Calculations on Ca2Ni2Ga3 in C2/m with DFT-r2SCAN (remark: metallic, and in good metals electrons carry most of the heat) yield a bulk over shear modulus of 1.76, a longitudinal sound speed of 4.99 km/s, a transverse sound speed of 2.84 km/s, a mean sound speed of 3.15 km/s, a Debye temperature of 357 K and a minimum lattice thermal conductivity of 0.86 W/(m K).
Calculations on YTe₂Se in Cmcm, #63 with r2SCAN+rVV10 yield an interband ε2 (3 eV) of 4.0 and an interband ε2 (5 eV) of 9.5.
Calculations on Cs2KNpO5 in Immm with DFT-r2SCAN yield an electrons per atom (filled shells, Np 5f) of 3.5, a band centre from the valence band top (filled shells, Np 5f) of -2.03 eV, an electrons per atom (filled shells, O 2p) of 4.7 and a band centre from the valence band top (filled shells, O 2p) of -2.00 eV.
Calculations on Ti₁₁Co₄In₉ in Cmmm, #65 with DFT-r2SCAN yield a nearest neighbours (Ti–Co) of 2.51 Å, a nearest neighbours (Co–In) of 2.82 Å, a nearest neighbours (Ti–In) of 2.85 Å and a nearest neighbours (Ti–Ti) of 2.89 Å.
With DFT-r2SCAN, we obtain for Mg3IrPd2 in Cmmm a unscreened plasma energy of free electrons of 5.48 eV, a least unscreened plasma energy over polarisations of 5.24 eV, a lowest plasmon of 15.23 eV, a plasmonic quality −ε1/ε2 at 633 nm of 0.53, a sunlight absorbed by an opaque piece of 34 % and a daylight through a 10 nm film of 28 %.
With r2SCAN+U, we obtain for NbWO₅ in C2/c, #15 a density of 6.91 g/cm³.
Calculations on UHSe in P-6m2, #187 with DFT-r2SCAN yield a band centre from the Fermi level (filled shells, Se 4p) of -4.04 eV.
With DFT-r2SCAN, we obtain for CaMg₃Ag₄ in P4/mmm, #123 a bulk modulus of 59 GPa.
With r2SCAN+rVV10, we obtain for C₁₄H₁₀O₄Sn in P-1, #2 a hole mass (at 3° from [101]) of 3.4 m_e, a hole mass (at 23° from [10−1]) of 9.3 m_e and a hole mass (at 5° from the normal to the ac plane) of 29 m_e.
With r2SCAN+rVV10, we obtain for Tl₂BeBr₄ in P2₁/m, #11 a nearest neighbours (Be–Br) of 2.18 Å and a nearest neighbours (Tl–Br) of 3.25 Å.
With r2SCAN+rVV10, we obtain for Cu₂NbSe₄ in P-42m, #111 a quadrupole coupling size (Nb) of 47.5 MHz, a highest NQR line (Nb) of 7.92 MHz, a field gradient Vzz (Se) of -11.7 ×10²¹ V/m² and a field gradient's asymmetry (Se) of 0.17.
Calculations on Ba₂Ni₃As₄ in Fmmm, #69 with DFT-r2SCAN yield a quadrupole coupling size (As) of 92.3 MHz and a highest NQR line (As) of 46.1 MHz.
With DFT-r2SCAN, we obtain for LaAuZn in P-6m2 a permittivity at 633 nm (ε1) of -11 and a permittivity at 633 nm (ε2) of 12.
With DFT-r2SCAN, we obtain for Ag₆Au₅Ga in C2/m, #12 a mean Bader charge (Ag) of 0.12 e, a mean Bader charge (Au) of -0.25 e and a mean Bader charge (Ga) of 0.53 e.
With r2SCAN+rVV10, we obtain for La₆SnS₄ in Cmcm, #63 a states at the Fermi level per eV per atom of its element (La 5d) of 0.86, a states at the Fermi level per eV per atom of its element (La 4f) of 0.15, a states at the Fermi level per eV per atom of its element (Sn 5s) of 0.006, a states at the Fermi level per eV per atom of its element (Sn 5p) of 0.13 and a states at the Fermi level per eV per atom of its element (S 3p) of 0.064.
Calculations on Ra₃MgNb₂O₉ in P-3m1, #164 with DFT-r2SCAN yield a computed least direct gap with spin-orbit coupling of 3.31 eV.
Calculations on rock-salt calcium sulphide in Fm-3m, #225 with r2SCAN shifted to the HSE06 gap yield a refractive index at long wavelengths of 2.12, an electronic permittivity of 4.50, a refractive index at 589 nm of 2.20, a Abbe number of 20, an onset of direct absorption at 1 per μm of 4.32 eV and a computed onset above band gap of 0.91 eV.
With r2SCAN+U, we obtain for CsTlNpF₆ in P312, #149 a volume of 25.2 Å³/atom.
Calculations on Ba₃Y₂H₂O₅ in Imm2, #44 with DFT-r2SCAN yield a hole mass (along b) of 1.5 m_e, a hole mass (along c) of 2.3 m_e and a hole mass (along a) of 3.0 m_e.
With DFT-r2SCAN, we obtain for Ni₃Al₂B₂ in Cmmm, #65 a quadrupole coupling size (B) of 0.902 MHz and a highest NQR line (B) of 0.469 MHz.
With DFT-r2SCAN, we obtain for Nb₅Mo₄Pd in P4/mmm, #123 an absorption of a small sphere in water (400 to 700 nm) of 11 μm²/μm³ and an absorption of a small sphere in water (700 to 1350 nm) of 3.1 μm²/μm³.
Calculations on MgPd₄Ag₄ in I4/mmm, #139 with DFT-r2SCAN yield a states at the Fermi level of 0.30 per eV per atom.
With DFT-r2SCAN, we obtain for Ti3Fe2Co in P4/mmm an interband ε2 (0.5 eV) of 31, an interband ε2 (0.75 eV) of 19, an interband ε2 (1 eV) of 19, an interband ε2 (1.25 eV) of 19, an interband ε2 (1.5 eV) of 22 and an interband ε2 (2 eV) of 27.
Calculations on MoIr₅ in P-62m, #189 with DFT-r2SCAN yield a width of hyperbolic range of 0.00 eV and a mean interband ε2 from 800 to 2500 nm of 71.
Calculations on Sr₃Al₂P₄ in C2/c, #15 with DFT-r2SCAN yield a gap slope with pressure of -35.5 meV/GPa, a computed gap slope with log volume of 1.96 eV, a computed least direct gap slope with log volume of 1.96 eV and a hydrostatic bulk modulus of 55.2 GPa.
With DFT-r2SCAN, we obtain for YNi₅Ga₇ in Imm2, #44 a states at the Fermi level per eV per atom of its element (Y 4d) of 0.45, a states at the Fermi level per eV per atom of its element (Ni 3d) of 0.50, a states at the Fermi level per eV per atom of its element (Ga 4s) of 0.025 and a states at the Fermi level per eV per atom of its element (Ga 4p) of 0.18.
With DFT-HSE06, we obtain for Cs₄Be₃O₅ in C2/c, #15 a computed band gap of 4.77 eV.
With DFT-r2SCAN, we obtain for BaMg in Imma, #74 an absorption of a small sphere in water (400 to 700 nm) of 28 μm²/μm³ and an absorption of a small sphere in water (700 to 1350 nm) of 8.4 μm²/μm³.
With DFT-r2SCAN, we obtain for Y₂FeIr₄Ge₃ in P-4m2, #115 a computed band gap of 0.00 eV.
Calculations on Li2ZnGe in F-43m with DFT-r2SCAN yield a bulk over shear modulus of 1.15, a longitudinal sound speed of 5.22 km/s, a transverse sound speed of 3.31 km/s, a mean sound speed of 3.65 km/s, a Debye temperature of 448 K and a minimum lattice thermal conductivity of 1.1 W/(m K).
Calculations on Tc2Al in I4/mmm with DFT-r2SCAN yield an interband ε2 (3 eV) of 35 and an interband ε2 (5 eV) of 11.
With DFT-r2SCAN, we obtain for La₅RhSn₂ in Pbam, #55 a states at the Fermi level of 0.87 per eV per atom.